First-principles data

Within GGA-PBEsol, monoclinic Al<sub>2</sub>B<sub>4</sub>As<sub>5</sub>P (#8) (remark: doubtful: it relaxed to a cell whose proportions differ from the given one's by over 8%) is found to have a density of states within about 0.4 eV of the Fermi energy of 0.105 states/eV per atom and an energy of mixing ΔE<sub>mix</sub> (reference states: AlB<sub>2</sub>As<sub>3</sub> and AlB<sub>2</sub>P<sub>3</sub>, both in space group P3m1) of 11.51 meV/atom.